Simulation summary

Within r2SCAN-L, Ga-site Si in Zr3Ru4Ga (space group R-3m, no. 166) (1 in 4) (remark: doubtful: it includes the strain energy of another functional's geometry) is found to have a substitution energy of -0.12 eV.

Within r2SCAN, the (110) facet of SrCuGe (space group I4_1md, no. 109) (7.6 Å film) is found to have a mean distance to the nearest neighbour of 2.627 Å, a distance between the film's outermost nuclei of 6.092 Å and a shortest distance between two atoms of 2.324 Å.

Within HISS, the (100) facet of MgLaZnIn2 (space group I-4m2, no. 119) (6.7 Å film) is found to have a calculated band gap of 0.00 eV.

The (111) facet of fluorite-type AuGa2 (7.0 Å film) was studied in r2SCAN, where its mean distance to the nearest neighbour equals 2.613 Å, its distance between the film's outermost nuclei equals 5.038 Å and its shortest distance between two atoms equals 2.601 Å.

Sn substituting for Al in PdAl (space group P213) (1 in 16) was studied in OFR2 (remark: doubtful: it includes the strain energy of another functional's geometry), where its substitution energy equals 1.01 eV.

Within PET-OMat-S (machine-learned potential), the (010) facet of PbCdSn2Te4 (space group C2/m, no. 12) (11.1 Å film) is found to have a surface energy of 0.22 J/m2.

Within PBEsol, Al-site Cu in orthorhombic silver aluminum oxide (1 in 8) is found to have a net spin moment of the cell of 2 μB and a largest spin moment on one atom of 0.740 μB.

Within LDA, Ga-site Sn (site 1 of 3) in FeGa (space group R-3m, no. 166) (1 in 13) is found to have a density of states within about 0.4 eV of the Fermi level of 0.842 states/eV per atom, a spin polarisation near the Fermi level of -39.97 %, a net spin moment of the cell of 21.41 μB and a largest spin moment on one atom of 1.917 μB.

The (001) facet of ordered PbS0.5Te0.5 (space group C2/m, no. 12) (7.2 Å film) was studied in r2SCAN, where its electron affinity equals 3.86 eV.

Within r2SCAN, a neutral missing N atom (next to 2 Mo and 4 Ti) in Ti2Mo2N3 (space group I4/mmm, no. 139) (35-atom cell) is found to have a mean outward shift of the defect site's first shell of neighbours of -0.034 Å and a largest shift of a host atom of 0.147 Å.

Within r2SCAN, Si-site As (next to 3 Pd, 1 Si and 5 Ti) in Ti2PdSi2 (space group C2/m, no. 12) (1 in 12) is found to have a substitution energy of 0.46 eV.

Within SG4, ordered Ta0.5Nb0.5W3S6Se2 (space group Imm2, no. 44) is found to have a calculated band gap of 0.00 eV.

Within BEEF-vdW, the (001) surface of Zr2N (space group I41/amd) (11.9 Å film) is found to have a work function of 3.44 eV.

Cd2Zn2S3Se (space group Fmm2) was studied in r2SCAN, where its lattice constant a equals 7.980 Å, its lattice constant b equals 8.036 Å and its lattice constant c equals 11.53 Å.

IrAsTe (space group Pca2_1, no. 29) was studied in TASK, where its mean electron effective mass equals 0.89 m_e.

The (10-10) facet of Sc2Zn2O5 (space group P-3m1, no. 164) (5.5 Å film) was studied in HISS, where its calculated smallest direct gap equals 4.523 eV.

hR24-tungsten triboride was studied in PBEsol, where its density of states within about 0.4 eV of the Fermi level equals 0.096 states/eV per atom.

Within SevenNet-0+D3(BJ) (machine-learned potential), Rb4GaI5 (space group I4, no. 79) is found to have a formation energy of -1.53 eV/atom.

Within r2SCAN, V substituting for Zn in CdZnTe2 (space group P3m1) (1 in 9) is found to have a lattice constant a of 4.478 Å, a lattice constant c of 7.372 Å, a mean distance from the doped site to its 4 nearest neighbours of 2.747 Å and a change in volume per atom of 0.493 %.

Within rev-vdW-DF2, Y-site Ba in yttrium hexaboride (space group Pm-3m, no. 221) (1 in 4) (remark: doubtful: it includes the strain energy of another functional's geometry) is found to have a substitution energy of 0.02 eV.

Within PET-OMat-S (machine-learned potential), PtPd2In (space group P4/mmm, no. 123) is found to have a formation energy of -0.43 eV/atom.

The (100) facet of Pb3SSe2 (space group P2_1/m, no. 11) (14.8 Å film) was studied in HSE06, where its calculated smallest direct gap equals 1.250 eV.

Within TASK, Sc-site Ti in Sc2C3N6 (space group R-3c, no. 167) (1 in 8) is found to have a net spin moment of the cell of 1.002 μB and a largest spin moment on one atom of 0.941 μB.

Within HSE06, the (100) surface of CaScPt2Al (space group I-4m2) (10.4 Å film) (remark: doubtful: it includes the strain energy of another functional's geometry) is found to have a surface energy of 1.16 J/m2.